Computed values

crystal & symmetry & method & net moment [μB per atom] \\
\hline
Fe3Ni2Pd2 & Cmmm, orthorhombic & r2SCAN & 1.6 \\
SrPdPtO6 & P312, trigonal & r2SCAN & 0.0 \\
LiPdGaF6 & P-31c, trigonal & r2SCAN & 0.0 \\
Rb2HgNpCl6 & R3, rhombohedral & r²SCAN+U & 0.3 \\
Cs3Te2OF10 & I4/mmm, tetragonal & r2SCAN & 0.0 \\
spinel Yb2MgS4 & - & r2SCAN & 0.0 \\
NbMnSi & P4/nmm, tetragonal & r2SCAN & 0.7 \\
CdI2-type cobaltous iodide & - & r²SCAN+U+rVV10 & 0.0 \\